Computed values

Q: What does PBEsol+SOC give for a (100)-oriented YTi2Ga2 surface (I4/mmm, No. 139) (d_slab = 4.0 Å) (remark: doubtful: it includes the strain energy of another functional's geometry)?
A: The E_surf is 1.67 J/m2.

Q: What does DFT (r2SCAN) give for CdHg2S3 (Cc, No. 9)?
A: The harmonic mean of the directional hole effective masses is 0.121 m_0.

Task: estimate the BLYP result for MgPdNiIn (F-43m, No. 216).
Answer: bulk modulus K 100 GPa

Task: estimate the LAK result for a neutral calcium antisite on the strontium site in Sr3Ca3As4P2 (P-62m, No. 189) (36-atom supercell, referenced to the pure elements) (remark: doubtful: it includes the strain energy of another functional's geometry).
Answer: E_f -0.01 eV

Task: estimate the PBEsol+D3 result for Ca6SO2Cl6 (P-31m).
Answer: heat of formation -2.69 eV atom⁻¹

Task: estimate the rev-vdW-DF2 result for a (100)-oriented Sr2Ag2In surface (C2/c, No. 15) (d_slab = 10.3 Å).
Answer: density of states within about 0.2 eV of the Fermi energy 0.618 states/eV per atom

Q: What does DFT (PBEsol) give for Fe8Sn (I4/mmm, No. 139)?
A: The a-axis lattice constant is 7.523 Å, the lattice parameter c is 3.563 Å, the crystal density is 9.311 g cm⁻³, the mean nearest-neighbour distance is 2.299 Å and the minimum interatomic distance is 2.228 Å.

Q: What does r²SCAN+D3(BJ) give for selenium replacing sulfur (site 5 of 6) in ZrNbSnS6 (P3m1, No. 156) (1/24 substitution)?
A: The a-axis lattice constant is 3.577 Å, the lattice parameter c is 17.64 Å, the average bond length at the dopant site (3 nearest neighbors) is 2.650 Å and the volumetric strain based on volume per atom is 0.669 %.

Q: What does r²SCAN+SOC give for a neutral Au vacancy (next to 3 Ca, 1 Ga and 5 Mg) in Ca2Mg3Au2Ga (Cm) (48-atom cell)?
A: The density of states within about 0.4 eV of the Fermi energy is 0.458 states/eV per atom.

Task: estimate the PET-OMat-S (machine-learned potential) result for Ga4BiSb3S8 (R-3m, No. 166).
Answer: Debye temperature from elastic wave velocities 239.0 K

Q: What does r²SCAN+SOC give for a neutral phosphorus-site vacancy (site 2 of 3) in Sr2AgCu3P4 (P-4m2, No. 115) (30 atoms per supercell)?
A: The density of states within about 0.4 eV of the Fermi energy is 0.335 states/eV per atom.

Q: What does r²SCAN+D3(BJ) give for a free-standing 2D crystal of TiS2 (C2/m, No. 12) (2L)?
A: The ionization potential (IP) is 6.05 eV.